Computed values

α-quartz SiO₂(0001) surface with 9.7 geminal OH groups per nm², etch step (*O)SiF3 + COF2(g) → *OCOF + SiF4(g) (COF2 breaking the last Si-O back bond; once the site has reacted with 1 HF), 1.44 nm² cell | HSE06-D3(BJ)//r2SCAN+rVV10 | lowest unoccupied energy level of the slab relative to vacuum after the reaction step and removal of any gaseous product: -1.68 eV
silicon (100) surface in the 2×1 reconstruction with one chlorine atom at each end of every dimer, etch step (*Si)2(*SiCl)SiCl + H2O(g) → (*Si)2(*SiCl)Si(OH) + HCl(g) (H2O replacing Cl), 1.18 nm² cell | r2SCAN+rVV10 (remark: its k-points omit Γ, so the gap may be too wide) | lowest unoccupied energy level of the slab relative to vacuum after the reaction step and removal of any gaseous product: -4.52 eV
H-terminated Si₀.₅Ge₀.₅(100)-(2×1) with one H per dimer atom, etch step (*Ge)2(*SiH)GeH + NF2(g) → (*Ge)2(*SiH)Ge• + NHF2(g) (NF2• taking H), 1.22 nm² cell | HSE06-D3(BJ)//r2SCAN+rVV10 (remark: its k-points omit Γ, so the gap may be too wide; one random arrangement of the alloy) | lowest unoccupied energy level of the slab relative to vacuum after the reaction step and removal of any gaseous product: -3.91 eV
(110)-oriented germanium in which every top surface atom carries one H atom, etch step (*Ge)(*GeH)2GeH + H2O(g) + H2O(g) → (*Ge)(*GeH)2Ge(OH) + H2(g) + H2O(g) (H2O replacing H, with a second H2O as the proton's relay), 1.36 nm² cell | HSE06-D3(BJ)//r2SCAN+rVV10 (remark: its k-points omit Γ, so the gap may be too wide) | lowest unoccupied energy level of the slab relative to vacuum after the reaction step and removal of any gaseous product: -2.83 eV
NH₂/NH-terminated β-Si₃N₄(0001) (6.0 NH₂/nm², 6.0 NH/nm²), etch step (*N)2(*NH)GeF + HF(g) + H2O(g) → (*N)2GeF2···*NH2 + H2O(g) (HF adding across the Ge-N back bond (to *NH), with H2O as the proton's relay; Ge in place of the reacting Si atom), 1.50 nm² cell | HSE06-D3(BJ)//r2SCAN+rVV10 | lowest unoccupied energy level of the slab relative to vacuum after the reaction step and removal of any gaseous product: -0.82 eV
H-terminated 4H-SiC(0001) (except at the reaction site), reaction CH3* + H* → CH4(g) (recombinative desorption) at two neighbouring top atoms (Si-CH3 and Si-H), 0.98 nm² cell | r2SCAN+rVV10 (remark: its k-points omit Γ, so the gap may be too wide) | slab LUMO energy relative to vacuum after the reaction step (any gaseous product removed): -3.62 eV
fluorinated monoclinic ZrO2(-111), with 18.0 F per nm², etch step *ZrF4 + *O + HF(g) + HF(g) → *ZrF4-F + *O-H + HF(g) (HF splitting its H-F bond over ZrF4 and O, with a second HF as the proton's relay), at a site with one Zr that starts bonded to O at 1.97, O at 1.99, O at 2.24, F at 2.02, F at 2.07, F at 2.16 and F at 2.36 Å, 1.33 nm² cell | HSE06-D3(BJ)//r2SCAN+rVV10 (remark: the surface is metastable, as it has a lower form) | lowest unoccupied energy level of the slab relative to vacuum after the reaction step and removal of any gaseous product: -4.86 eV